Simulation summary

two-step (AB) thermal ALD of W on single-crystal W(110), A = WCl6, B = H2, doses: 10 Pa for 2 s then 100 Pa for 10 s, with 5 s purges / a mean-field microkinetic model on optB88-vdW//rev-vdW-DF2 (worse than guessing on published processes) (remark: this model missed its lab check; depends on steps whose barriers are unknown; no growth of W; that may be false, as this functional puts deposition too far uphill) / net W growth per cycle (200 °C): 0.00 atoms/nm² / net W growth per cycle (300 °C): 0.00 atoms/nm²